{"compound": "Ti4MnPd", "space_group": "P4/mmm", "method": "r2SCAN", "reflection dip wavelength λ_dip [nm]": 400, "dip reflectance [%]": 48}
{"compound": "YNaAt4", "space_group": "No. 10", "method": "r²SCAN+rVV10", "avg. Bader vol. (Na) [Å^3]": 10.1, "avg. Bader vol. (Y) [Å^3]": 16.8, "avg. Bader vol. (At) [Å^3]": 55.7}
{"compound": "InY8Se4", "space_group": "No. 87", "method": "r²SCAN+rVV10", "n(Se 4p) per atom summed over filled states": 4.5, "EF-referenced center of mass of the occupied Se 4p partial DOS [eV]": -4.69}
{"compound": "NiFe3Hf4", "space_group": "No. 47", "method": "r2SCAN", "worst-axis resistivity scaling figure of merit ρ0 × λ [×10⁻¹⁶ Ω m²]": 16.4, "spin polarization of the current [%]": 36}
{"compound": "C26H18Br2Cl2CuN4O6S2", "space_group": "No. 2", "method": "r²SCAN+rVV10", "theoretical bandgap [eV]": 1.47}
{"compound": "Ni2P5O15", "space_group": "No. 13", "method": "r²SCAN+U", "average net Bader charge per Ni atom [e]": 1.58, "average net Bader charge per P atom [e]": 3.89, "average net Bader charge per O atom [e]": -1.51}
{"compound": "Au2Ag3La4", "space_group": "No. 164", "method": "r2SCAN", "imaginary dielectric function ε2 (interband only) at 0.5 eV": 82, "imaginary dielectric function ε2 (interband only) at 0.75 eV": 54, "imaginary dielectric function ε2 (interband only) at 1 eV": 36, "imaginary dielectric function ε2 (interband only) at 1.25 eV": 24, "imaginary dielectric function ε2 (interband only) at 1.5 eV": 21, "imaginary dielectric function ε2 (interband only) at 2 eV": 14}
{"compound": "CoFeSb6", "space_group": "No. 12", "method": "r2SCAN", "avg. Bader vol. (Fe) [Å^3]": 13.5, "avg. Bader vol. (Co) [Å^3]": 13.8, "avg. Bader vol. (Sb) [Å^3]": 26.9}
{"compound": "ReP3", "space_group": "No. 62", "method": "r2SCAN", "n(Re 5d) per atom summed over filled states": 6.2, "mean energy of the filled rhenium 5d states measured from the valence band edge [eV]": -3.11, "n(P 3p) per atom summed over filled states": 3.4, "mean energy of the filled phosphorus 3p states measured from the valence band edge [eV]": -5.12}
{"compound": "Zn2Ru2CaB", "space_group": "No. 123", "method": "r2SCAN", "plasma energy ħω_p [eV]": 3.18, "rms Fermi velocity ⟨v_F²⟩^(1/2) [×10⁵ m/s]": 3.08, "ρλ [×10⁻¹⁶ Ω m²]": 17.1, "min. plasma freq. [eV]": 2.94, "maximum Drude plasma frequency [eV]": 3.60, "resistivity × MFP along the best axis [×10⁻¹⁶ Ω m²]": 15.2}
{"compound": "AlZr5Sb2", "space_group": "No. 140", "method": "r2SCAN", "reflection dip wavelength λ_dip [nm]": 420, "dip reflectance [%]": 38}
{"compound": "BaBiO5As", "space_group": "No. 2", "method": "r2SCAN", "abs(CQ) for Bi [MHz]": 841, "highest-frequency Bi NQR line [MHz]": 138, "Vzz at the As nucleus [×10²¹ V/m²]": -3.94, "asymmetry parameter of the electric field gradient at As": 0.93, "abs(CQ) for As [MHz]": 29.6, "highest-frequency As NQR line [MHz]": 16.8}